Ca2AgIn [Fm-3m], Pt substituting for Ag, 1 in 8
functional: GGA-PBEsol
DOS within ~0.4 eV of E_F: 0.629 states/eV per atom

Pd3CuO6 [R3], neutral Cu vacancy, 40-atom cell
functional: BEEF-vdW
DOS within ~0.4 eV of E_F: 0.497 states/eV per atom

BaIrGe3 [I4mm], Si substituting for Ge (4-fold site), substituted fraction x = 1/15
functional: r2SCAN meta-GGA
DOS within ~0.4 eV of E_F: 0.379 states/eV per atom

NbMo4 [I4/m], Hf substituting for Nb, substituted fraction x = 1/5
functional: HISS
DOS within ~0.4 eV of E_F: 0.400 states/eV per atom

Ni4BC [I422]
functional: DFT-LDA
DOS within ~0.4 eV of E_F: 0.585 states/eV per atom

SrMo6Se8 [R-3], P substituting for Se (3-fold site), 1 in 16
functional: HSE06 hybrid DFT
DOS within ~0.4 eV of E_F: 0.279 states/eV per atom

Hf6IrSb2 [P31m], neutral Hf vacancy (13-fold site), 27-atom supercell
functional: optB88-vdW
DOS within ~0.4 eV of E_F: 0.792 states/eV per atom

BaSrAu4 [P6/mmm]
functional: r2SCAN meta-GGA
DOS within ~0.4 eV of E_F: 0.333 states/eV per atom

TaWIr6 [P-6m2]
functional: r2SCAN meta-GGA
DOS within ~0.4 eV of E_F: 0.425 states/eV per atom

MoNi5 [F-43m], Re substituting for Mo, substituted fraction x = 1/4
functional: vdW-DF3-opt1
DOS within ~0.4 eV of E_F: 1.078 states/eV per atom

Cu4Zn3 [R-3]
functional: WC
DOS within ~0.4 eV of E_F: 0.272 states/eV per atom

ZrGaAl2 [P4/mmm], Hf substituting for Zr, substituted fraction x = 1/8
functional: MS-B86bl
DOS within ~0.4 eV of E_F: 0.434 states/eV per atom